B$_{2}$CSe (R3m, no. 160), free-standing 2D crystal, 2-layer slab | r²SCAN+rVV10 | electron affinity: 3.41 eV
Be$_{4}$CuCd (F$\bar{4}$3m, no. 216) | DFT-PBEsol (remark: doubtful) | average DOS within approximately ±0.4 eV of the Fermi level: 0.152 states/eV per atom
Ta6CN2 (P312) | DFT (LDA) | lattice parameter a: 5.273 Å | cell parameter along the c axis: 4.883 Å
CdZnNbVO$_{7}$ (P1, no. 1) | rVV10+U (remark: doubtful: it includes the strain energy of another functional's geometry) | ΔE$_{mix}$ vs. C2 CdZnV$_{2}$O$_{7}$ and C2 CdZnNb$_{2}$O$_{7}$: -5.294 meV/atom
CaFCl (P6$_{3}$/mmc, no. 194), La$_{Ca}$ center, 1 out of 8 | DFT-r2SCAN | substitution energy: 1.61 eV
Ta2VSi6 (C222), (001) surface, 13.0 Å film | DFT-PBE | surface energy σ: 2.31 J m-2
Rh (Fm$\bar{3}$m, no. 225), (111) surface plane, thickness t = 4.4 Å | DFT-r2SCAN | average DOS within approximately ±0.2 eV of the Fermi level: 1.700 states/eV per atom
TaNbAsP (Imm2, no. 44), (010) surface plane, thickness t = 8.5 Å | DFT-PBE (remark: doubtful: it includes the strain energy of another functional's geometry) | surface energy σ: 2.52 J m-2